Computed values

Compound	Symmetry	Case	Method	Remark	Result
Sr4Al2Ge2AsP	Pm	-	MACE-MPA-0 (machine-learned potential)	-	formation energy from the elements -0.71 eV atom⁻¹
BaPdGe(0 0 1)	P213	13.5 Å film	rev-vdW-DF2	-	mean density of states in a window of roughly ±0.2 eV centred on EF 0.526 states/eV per atom
CoOsF6	R-3	Cr-for-Co substitution (Cr_Co), 1 in 4	r2SCANh	-	theoretical occupied-unoccupied gap 0.000 eV; net spin magnetic moment per cell 19 μ_B; largest local magnetic moment (spin contribution) 2.866 μ_B
Hf2MoPtSi2	Pmc21	Sn-for-Si substitution (Sn_Si) (site 1 of 2), 1 in 8	HSE06	-	substitution energy E_sub 1.30 eV
Ti3Si2	P4/mbm	-	HSE06	doubtful: it includes the strain energy of another functional's geometry	formation energy from the elements -0.83 eV atom⁻¹
RbKBi2O4(1 0 0)	C2	9.8 Å film	PBEsol	-	surface energy γ 0.43 J/m^2
KTaN2(1 1 0)	I-42d	8.2 Å film	SCAN+rVV10	doubtful: it includes the strain energy of another functional's geometry	surface energy γ 1.91 J/m^2
La6Ag2Zn	P-3m1	-	HSE06	doubtful: it includes the strain energy of another functional's geometry	formation energy from the elements -0.15 eV atom⁻¹